{"formula": "CaFHO", "sg": "#11", "xc": "r2SCAN", "volume [Å³ per atom]": 11.3}